- Nb2Mn2Ni2AlGa in P-4m2: PET-OMat-S (machine-learned potential) NbMnNiAl–NbMnNiGa mixing energy (F-43m endmembers as reference) -0.910 meV atom⁻¹
- ordered NbMnNiAl₀.₂₅Ga₀.₇₅ in #215: hybrid DFT (HSE06) (remark: doubtful: it includes the strain energy of another functional's geometry) NbMnNiAl–NbMnNiGa mixing energy (F-43m endmembers as reference) -0.282 meV atom⁻¹